Calculated properties

K₃Sr₂Bi₃Se₈ (R-3m, #166) by HSE06 -> calculated smallest valence-to-conduction band separation at the same k-point 2.39 eV
NiTcO₃ (R3c, #161) by r²SCAN+U fit to orders -> molecular-field Néel point (fit to ordered spin states) 533 K